## the gas-phase dissociative ionization e⁻ + SeI3 → SeI2 + I⁺ + 2 e⁻
CCSD(T)//ωB97X-D3(BJ) results
remark: not checked against measurements
thermochemical threshold energy at 0 K: 10.47 eV

## the gas-phase dissociative ionization e⁻ + EtSH → CH3CH2S + H⁺ + 2 e⁻, parent molecule: ethanethiol
ωB97M-V//ωB97X-D3(BJ) results
remark: not checked against measurements
thermochemical threshold energy at 0 K: 17.13 eV

## the gas-phase ion-pair formation e⁻ + ReOBr → ReBr⁺ + O⁻ + e⁻
B2GP-PLYP-D3(BJ)//ωB97X-D3(BJ) results
remark: not checked against measurements; includes a large, rough spin-orbit shift
thermochemical threshold energy at 0 K: 13.23 eV

## gas-phase dissociative ionization e⁻ + NbO(OMe) → NbO + OCH3⁺ (rearranged) + 2 e⁻
CCSD(T)//ωB97X-D3(BJ) results
remark: not checked against measurements; some of this molecule's thresholds have a large triples correction
thermochemical threshold energy at 0 K: 11.38 eV

## the gas-phase dissociative ionization e⁻ + PhSH → Ph⁺ + SH + 2 e⁻, parent molecule: benzenethiol
PBE0-D3(BJ)//ωB97X-D3(BJ) results
remark: not checked against measurements
thermochemical threshold energy at 0 K: 11.93 eV

## dissociative (e,2e) reaction of gas-phase MnBr yielding Mn⁺ and atomic Br
B2GP-PLYP-D3(BJ)//ωB97X-D3(BJ) results
remark: not checked against measurements; includes a large, rough spin-orbit shift
thermochemical threshold energy at 0 K: 10.21 eV

## the gas-phase dissociative ionization e⁻ + MoCp → Mo⁺ + Cp + 2 e⁻
CCSD(T)//ωB97X-D3(BJ) results
remark: not checked against measurements
thermochemical threshold energy at 0 K: 9.44 eV

## gas-phase dissociative electron attachment e⁻ + Ti(NH2)2(NMe2) → Ti(NH2)(NMe2) + NH2⁻
r2SCAN-D4//ωB97X-D3(BJ) results
remark: not checked against measurements; a structure keeps a stray imaginary mode
thermochemical threshold energy at 0 K: 3.45 eV